Computed values

Task: estimate the MACE-MPA-0 (machine-learned potential) result for Ca2Au2Ga3Al (Cm).
Answer: cell volume per atom 20.1 Å³ per atom

Task: estimate the mBEEF result for MnS2Se4Ta2 (P3m1) (remark: doubtful: the cells may be in different spin or electronic states, so their differences needn't come from the stated change).
Answer: net magnetization 0.52 μB/atom

Task: estimate the DFT (LDA) result for CuGaSi2O6 (R3) (+2% biaxial strain in the (0001) plane, other dimensions held) (remark: doubtful).
Answer: direction-averaged hole mass m_h (harmonic mean) 3.818 m0

In experiments on MnF3 (triclinic, distorted rhombohedral, P-1), the density is 3.66 g/cm³ (powder, X-ray diffraction).
Task: estimate the DFT-PBEsol result for manganese(III) fluoride (Pm-3m) (magnetic moments reversed on every other (110) plane).
Answer: density ρ 3.291 g/cc and average distance from each atom to its closest neighbor 1.918 angstrom

Task: estimate the DFT-HSE06 result for KTlCa2Br6 (R3).
Answer: formation energy per atom -1.95 eV per atom

Q: What does DFT-PBEsol give for Al4AsN2Sb (P3m1) (under 10 GPa)?
A: The DOS near E_F (about ±0.2 eV) is 0.253 states/eV per atom.

Task: estimate the DFT-r2SCAN result for BaFeSbO6 (P312).
Answer: strong optical absorption onset E_onset at 10 μm⁻¹ 1.982 eV, power reflection coefficient at 589 nm 28.70 %, real part of the complex refractive index at 589 nm 3.143, extinction coefficient κ (λ = 589 nm) 0.684, real part of the complex refractive index at 193 nm 1.322 and extinction coefficient κ (λ = 193 nm) 1.037

Task: estimate the HSE06+D3(BJ) result for C18H12AgS12 (P-1).
Answer: formation energy per atom 0.07 eV per atom

Q: What does DFT-HSE06 give for CoRu3TaTi3 (P4mm) (remark: doubtful: it includes the strain energy of another functional's geometry)?
A: The formation energy per atom is -0.82 eV per atom.

Task: estimate the EAM (force field) result for Co8Ni (I4/mmm).
Answer: lowest zone-center optical phonon frequency (negative if imaginary) 167.6 cm^-1

Q: What does AM05 give for Cr2N3Ti2 (I4/mmm)?
A: The DOS near E_F (about ±0.2 eV) is 0.604 states/eV per atom.

Task: estimate the r2SCAN+D3(BJ) result for Te2Zr3 (I4/mmm).
Answer: formation energy per atom -0.86 eV per atom